{"formula": "WPt2", "case": "slab model of the (010) surface, approx. thickness 8 Å, Ir instead of the outermost Pt", "xc": "DFT-HSE06", "D(E) averaged from about 0.2 eV below to about 0.2 eV above E_F [states/eV per atom]": 0.857}
{"formula": "Ni2Sn", "sg": "P63/mmc", "xc": "DFT-r2SCAN", "ΔE_f [eV per atom]": -0.1}